Q: What does r2SCAN give for Al2Pt9Mn [P4/mmm]?
A: The Fermi-level density of states is 0.77 per eV per atom.

Q: What does r2SCAN give for PbYb2 [P63/mmc]?
A: The Fermi-level density of states is 0.58 per eV per atom.

Task: estimate the r2SCAN+rVV10 result for AlAu2AgTe4 [I-42m].
Answer: Fermi-level density of states 0.61 per eV per atom

Task: estimate the r2SCAN result for LaNi2Cu10 [Fmmm].
Answer: Fermi-level density of states 0.51 per eV per atom